DFT results

compound, space group, method, remark, ΔEf [eV per atom]
Al3 Ir2 Pt1, Cmmm, OFR2, doubtful: it includes the strain energy of another functional's geometry, -0.94
Ni1 Pd1 Sn2, P4mm, SevenNet-l3i5 (machine-learned potential), -, -0.20
BaPtPb, P213, WC, doubtful: it includes the strain energy of another functional's geometry, -0.62
Cs2La2Bi2S, I4/mmm, r2SCAN, -, -1.30